First-principles data

compound & symmetry & system & method & remark & result \\
\hline
beta-gallium(III) oxide & C2/m & (Zn$_{\mathrm{Ga}}$–Zn$_{\mathrm{Ga}}$) defect complex, in its lowest form at each charge & DFT-HSE06 & its two charges lie on unlike sites or axes; not checked against measurements & (-/0) thermodynamic transition level above the valence band edge 1.34 eV; pressure derivative of the (0/-1) level position above the valence-band maximum -13 meV/GPa; ∂(E$_{CBM}$ − ε(0/-1))/∂P 59 meV/GPa \\
substitutional Hf on the Mo site with an adjacent H adatom in freestanding single-layer 2H-MoTe$_{2}$ & - & - & r²SCAN+rVV10 + SOC & the same atoms are lower as another defect; such values missed their lab check & (-/0) thermodynamic transition level above the valence band edge 0.37 eV; (-/0) thermodynamic transition level below the conduction band edge 0.67 eV; (0/-1) charge transition level relative to the vacuum level -4.58 eV \\
rhombohedral bismuth(III) selenide & - & Ni$_{\mathrm{i}}$ center & G₀W₀@r²SCAN + r²SCAN+rVV10 relaxation energies & a lower state may be missing; spin-orbit coupling matters here, and is left out; less sure for a partly filled d or f shell; a charge may not be stable; not converged with the cell's size; not checked against measurements & (0/+) thermodynamic transition level above the valence band edge 0.74 eV \\
ferroelectric orthorhombic hafnia & - & (La$_{\mathrm{Hf}}$–La$_{\mathrm{Hf}}$) defect complex, in its lowest form at each charge & DD-r²SCAN & the pair may not be bound; its two charges lie on unlike sites or axes; not checked against measurements & (2-/0) thermodynamic transition level above the valence band edge 1.36 eV; pressure derivative of the (0/-2) level position above the valence-band maximum 10 meV/GPa; ∂(E$_{CBM}$ − ε(0/-2))/∂P 1 meV/GPa \\
cubic ordered AlSb$_{0.125}$As$_{0.875}$ & F$\bar{4}$3m & Ag$_{\mathrm{i}}$ center, an ordered alloy & HSE06 + a hydrogenic model with r²SCAN's band mass & a lower state may be missing; less sure for a partly filled d or f shell; this method missed its lab check & (0/+) thermodynamic transition level above the valence band edge 1.63 eV; (0/+) thermodynamic transition level below the conduction band edge 0.03 eV \\
wurtzite GaN & P63mc & Be on Ga's site next to Fe on Ga's site, in its lowest form at each charge & DFT-r2SCAN & its two charges lie on unlike sites or axes; not checked against measurements & (0/+) thermodynamic transition level above the valence band edge 0.10 eV; pressure derivative of the (+1/0) level position above the valence-band maximum 2 meV/GPa; ∂(E$_{CBM}$ − ε(+1/0))/∂P 33 meV/GPa \\
Ga3AlP4 & P-43m & Ru on Al's site, an ordered alloy & G₀W₀@r²SCAN + r²SCAN relaxation energies & less sure for a partly filled d or f shell; not converged with the cell's size; not checked against measurements & (0/+) thermodynamic transition level above the valence band edge 1.21 eV \\
ordered Hf$_{0.5}$Zr$_{0.5}$O$_{2}$ & Pc & (O$_{\mathrm{i}}$–Ta$_{\mathrm{Hf}}$) defect complex, an ordered alloy, in its lowest form at each charge & DFT-r2SCAN & not checked against measurements & (-/+) thermodynamic transition level above the valence band edge 1.29 eV; pressure derivative of the (+1/-1) level position above the valence-band maximum -2 meV/GPa; ∂(E$_{CBM}$ − ε(+1/-1))/∂P 15 meV/GPa \\